amorphous Si0.62Al0.22Ca0.16O0.98N0.5 was studied in r2SCAN (remark: a learned potential made the glass), where its total dielectric constant (electronic + ionic) equals 7.83. amorphous Si24Sb17Se59 was studied in r2SCAN (remark: a learned potential made the glass), where its total dielectric constant (electronic + ionic) equals 8.26. amorphous Hf0.86Zr0.14O1.66N0.23 was studied in r2SCAN (remark: a learned potential made the glass), where its total dielectric constant (electronic + ionic) equals 22.1. amorphous Al2O3–HfO2–ZrO2 (22 mol% Al2O3, 41.5 mol% HfO2, 36.6 mol% ZrO2) was studied in r2SCAN (remark: a learned potential made the glass), where its total dielectric constant (electronic + ionic) equals 17.1. Within r2SCAN, amorphous HfO2–SiO2–ZrO2–Ta2O5 (39.6 mol% HfO2, 29.2 mol% SiO2, 27.1 mol% ZrO2, 4.2 mol% Ta2O5) (remark: a learned potential made the glass) is found to have a total dielectric constant (electronic + ionic) of 13.4. amorphous Ta2O5-Nb2O5 (molar ratio 86:14) was studied in r2SCAN (remark: a learned potential made the glass), where its total dielectric constant (electronic + ionic) equals 22.3. amorphous Hf75Al13Ta12 oxide was studied in r2SCAN (remark: a learned potential made the glass), where its total dielectric constant (electronic + ionic) equals 18.2. Within r2SCAN, amorphous In2O3-SnO2 (molar ratio 63.9:36.1) (remark: a learned potential made the glass) is found to have a total dielectric constant (electronic + ionic) of 15.6. amorphous Hf0.63Ba0.37O0.8N0.55 was studied in r2SCAN (remark: a learned potential made the glass), where its total dielectric constant (electronic + ionic) equals 17.4. Within r2SCAN, amorphous SiO2–MgO (89 mol% SiO2, 11 mol% MgO) (remark: a learned potential made the glass) is found to have a total dielectric constant (electronic + ionic) of 4.39. Within r2SCAN, amorphous Si65La35 oxide (remark: a learned potential made the glass) is found to have a total dielectric constant (electronic + ionic) of 10.0. amorphous Si46S54 (at.%) was studied in r2SCAN (remark: a learned potential made the glass), where its total dielectric constant (electronic + ionic) equals 6.16. Within r2SCAN, amorphous Si73Al17Ge10 oxide (remark: a learned potential made the glass) is found to have a total dielectric constant (electronic + ionic) of 4.33. Within r2SCAN, amorphous Al2O3–ZrO2–MgO (46 mol% Al2O3, 43.8 mol% ZrO2, 10.2 mol% MgO) (remark: a learned potential made the glass) is found to have a total dielectric constant (electronic + ionic) of 12.6. Within r2SCAN, amorphous Si0.93Zr0.07O0.58N0.95 (remark: a learned potential made the glass) is found to have a total dielectric constant (electronic + ionic) of 7.74. amorphous Ge15Te19Se66 (at.%) was studied in r2SCAN (remark: a learned potential made the glass), where its total dielectric constant (electronic + ionic) equals 11.6. amorphous Si82Mg12Al6 oxide was studied in r2SCAN (remark: a learned potential made the glass), where its total dielectric constant (electronic + ionic) equals 4.35. amorphous Ga12Ge26As31Se31 (at.%) was studied in r2SCAN (remark: a learned potential made the glass), where its total dielectric constant (electronic + ionic) equals 14.1. Within r2SCAN, amorphous La2O3–TeO2 (13.6 mol% La2O3, 86.4 mol% TeO2) (remark: a learned potential made the glass) is found to have a total dielectric constant (electronic + ionic) of 20.3. Within r2SCAN, amorphous SiO2–La2O3 (89.5 mol% SiO2, 10.5 mol% La2O3) (remark: a learned potential made the glass) is found to have a total dielectric constant (electronic + ionic) of 6.96. amorphous ZnO–SiO2 (75 mol% ZnO, 25 mol% SiO2) was studied in r2SCAN (remark: a learned potential made the glass), where its total dielectric constant (electronic + ionic) equals 10.3. Within r2SCAN, amorphous Ta2O5–HfO2–ZrO2 (49.3 mol% Ta2O5, 41.8 mol% HfO2, 9 mol% ZrO2) (remark: a learned potential made the glass) is found to have a total dielectric constant (electronic + ionic) of 18.6. Within r2SCAN, amorphous Zr0.67Lu0.33O0.73N0.73 (remark: a learned potential made the glass) is found to have a total dielectric constant (electronic + ionic) of 22.8. Within r2SCAN, amorphous Al2O3–P2O5–Na2O (62 mol% Al2O3, 25 mol% P2O5, 13 mol% Na2O) (remark: a learned potential made the glass) is found to have a total dielectric constant (electronic + ionic) of 6.66.